Relaxed structures from a DFT study of the reaction CH4* → CH3* + H* on Ru/Si-terminated CsCl-type RuSi(110) precovered with 8.2 CH3 per nm²

They can include metastable forms and reference structures, such as a clean host or a free molecule. Learned potentials proposed many of the starting structures, and made any amorphous part.

A slab (C8H24Ru32Si32), relaxed in rev-vdW-DF2 with the first 32 atoms held:
96
Lattice="10.1525 0 0 -3.3842 9.5719 0 0 0 25" pbc="T T F"
Ru 0.846 1.196 6
Si 3.384 1.196 6
Ru 5.922 1.196 6
Si 8.46 1.196 6
Si 0 3.59 6
Ru 2.538 3.59 6
Si 5.076 3.59 6
Ru 7.614 3.59 6
Ru -0.846 5.982 6
Si 1.692 5.982 6
Ru 4.23 5.982 6
Si 6.768 5.982 6
Si -1.692 8.375 6
Ru 0.846 8.375 6
Si 3.384 8.375 6
Ru 5.922 8.375 6
Si 0 0 8.072
Ru 2.538 0 8.072
Si 5.076 0 8.072
Ru 7.614 0 8.072
Ru -0.846 2.393 8.072
Si 1.692 2.393 8.072
Ru 4.23 2.393 8.072
Si 6.768 2.393 8.072
Si -1.692 4.786 8.072
Ru 0.846 4.786 8.072
Si 3.384 4.786 8.072
Ru 5.922 4.786 8.072
Ru -2.538 7.179 8.072
Si 0 7.179 8.072
Ru 2.538 7.179 8.072
Si 5.076 7.179 8.072
Ru 0.85 1.183 9.978
Ru 2.557 3.589 10.017
Ru 5.881 8.356 10.027
Ru 5.852 1.19 10.097
Si 8.486 1.161 10.146
Ru 7.536 3.542 10.149
Ru -0.862 5.885 10.098
Ru 4.268 5.972 10.056
Ru 0.781 8.328 10.115
Si 3.316 1.245 10.235
Si 0.052 3.544 10.201
Si 1.724 5.93 10.201
Si 6.761 5.972 10.165
Si -1.728 8.413 10.15
Si 3.379 8.351 10.157
Si 5.003 3.608 10.278
Ru -2.544 7.215 12.035
Si 5.098 0.021 12.098
Ru 2.421 0.051 12.12
Ru -0.73 2.227 12.054
Ru 0.898 4.699 12.135
Ru 2.539 7.174 12.094
Ru 4.277 9.558 12.092
Ru 5.934 4.875 12.231
Si 5.066 7.231 12.173
Ru 4.203 2.374 12.277
Si 6.678 2.506 12.277
Si -1.689 4.801 12.328
Si 0.01 7.233 12.292
Si 6.77 9.46 12.829
Si 3.326 4.766 12.923
Si 1.663 2.361 12.985
C 7.616 1.794 13.825
H 7.548 0.683 14.044
H 8.695 2.063 13.991
C -0.848 4.798 14.086
H 0.286 4.777 14.095
C -0.121 8.006 14.102
H -0.41 9.102 14.096
C 4.556 2.006 14.422
C 6.296 5.13 14.378
H 5.248 1.177 14.625
H 6.91 6.017 14.592
H 0.863 7.992 14.6
H 7.08 2.236 14.682
H -1.139 3.911 14.657
H -1.116 5.687 14.667
H -0.869 7.518 14.739
C 6.623 9.098 14.731
H 6.807 4.263 14.817
C 3.085 5.328 14.771
H 3.619 1.757 14.923
C 1.4 2.358 14.902
H 4.963 2.921 14.872
H 5.347 5.268 14.898
H 3.542 6.318 14.937
H 6.013 8.194 14.88
H 2.015 5.418 15.007
H 0.339 2.505 15.148
H -2.549 8.93 15.2
H 9.522 0.351 15.274
H 1.698 1.398 15.346
H 1.968 3.15 15.404
H 3.534 4.624 15.49
